First-principles data

* antipolar orthorhombic Pbca Hf0.5Zr0.5O2 with a gadolinium cation fraction of 6.25% and a compensating oxygen-vacancy concentration of 1.56% of O sites, epitaxial constraint: polar phase (111), biaxial strain -3%, orientation of lowest energy for this phase, 1 SQS, Hf15Zr15Gd2O63: r2SCAN+rVV10 (remark: not checked against measurements) energy relative to the polar Pca21 film -11.3 meV per formula unit
* antipolar orthorhombic Pbca Hf0.5Zr0.5O2 with a gallium cation fraction of 6.25% and a compensating oxygen-vacancy concentration of 1.56% of O sites, epitaxial constraint: polar phase (111), biaxial strain +2%, orientation of lowest energy for this phase, 1 SQS, Hf15Zr15Ga2O63: r2SCAN+rVV10 (remark: not checked against measurements) energy relative to the polar Pca21 film 3.4 meV per formula unit
* monoclinic (P21/c) Hf0.5Zr0.5O2 with Ge on 6.25% of the cation sites, clamped to the polar phase's (111) plane at -2% biaxial strain, in its own lowest orientation, one quasi-random Hf15Zr15Ge2O64 cell: r2SCAN+rVV10 (remark: not checked against measurements; the monoclinic phase is strongly distorted) energy relative to the polar Pca21 film -24.7 meV per formula unit
* antipolar orthorhombic Pbca Hf0.5Zr0.5O2 with a scandium cation fraction of 6.25% and a compensating oxygen-vacancy concentration of 1.56% of O sites, epitaxial constraint: polar phase (111), biaxial strain +3%, orientation of lowest energy for this phase, 1 SQS, Hf15Zr15Sc2O63: LDA (remark: not checked against measurements) energy relative to the polar Pca21 film -1.9 meV per formula unit
* polar orthorhombic HfO2 (space group 29) with cation-site Mg at 3.12% and compensating O vacancies on 1.56% of the O sublattice, epitaxial constraint: polar phase (111), biaxial strain +2%, orientation of lowest energy for this phase, 1 SQS, Hf31MgO63: r2SCAN+rVV10 (remark: not checked against measurements) energy relative to the polar Pca21 film 0.0 meV per formula unit
* monoclinic (P21/c) ZrO2 with Ge on 6.25% of the cation sites, clamped to the polar phase's (111) plane at 0% biaxial strain, in its own lowest orientation, one quasi-random Zr30Ge2O64 cell: HSE06 on r2SCAN+rVV10 geometries (remark: not checked against measurements; the monoclinic phase is strongly distorted) energy relative to the polar Pca21 film -3.1 meV per formula unit
* charge-compensated Ca-doped tetragonal HfO2 (P42/nmc) with Ca on 3.12% of cation sites and vacancies on 1.56% of O sites, epitaxial constraint: polar phase (111), biaxial strain -3%, orientation of lowest energy for this phase, 1 SQS, Hf31CaO63: LDA (remark: the same calculation in r2SCAN+rVV10 missed its lab check; the tetragonal cell is distorted, and is tetragonal only on average) energy relative to the polar Pca21 film -27.2 meV per formula unit
* P21/c monoclinic phase of ZrO2 with Sc dopants at 6.25% of cation sites and charge-neutralizing O vacancies at 1.56% of sites, epitaxial constraint: polar phase (001), biaxial strain -2%, orientation of lowest energy for this phase, 1 SQS, Zr30Sc2O63: r2SCAN+rVV10 (remark: not checked against measurements) energy relative to the polar Pca21 film -24.3 meV per formula unit